First-principles data

| compound | case | method | remark | result |
|---|---|---|---|---|
| diamond cubic Si | Al_Si-Pt_Si complex, spin state with total moment 0 μB for defect charge +1 and 1 μB for defect charge 0 | HSE | from an extrapolated curve; such barriers missed their lab check, and real ones can be far lower | classical electron capture barrier at charge +1 from the configuration coordinate diagram 0.84 eV |
| 4H-SiC | P_Si-Va_Si complex, hk configuration on Si sites, total magnetic moment 1 μ_B for q = -2 and 0 μ_B for q = -3 | DD-r2SCAN | such barriers missed their lab check, and real ones can be far lower | classical electron capture barrier at charge -2 from the configuration coordinate diagram 0.01 eV; Marcus electron-capture barrier, q = -2 0.02 eV |